DFT results

When monoclinic WO2Br2 in Cc, #9 is calculated with r2SCAN+rVV10 shifted to the HSE06 gap, the refractive index at long wavelengths is 2.45, the electronic permittivity is 5.99, the refractive index at 589 nm is 2.91, the birefringence at long wavelengths is 0.552, the birefringence at 589 nm is 1.133 and the onset of direct absorption at 1 per μm is 2.31 eV.